DFT-r2SCAN gives an additional H2O unit in noncrystalline Ga2O3 (present as the molecule or as two hydroxyl species) (Fermi level at the conduction band minimum, against water vapour) (remark: a learned potential made the glass; not checked against measurements, and a related check on crystals missed; without dispersion) a σ(E_f) over sites next to voids, two-hydroxyl form, q = 0 of 0.52 eV and a site-to-site standard deviation of the formation energy at void-adjacent sites for the undissociated molecule, q = 0 of 0.42 eV.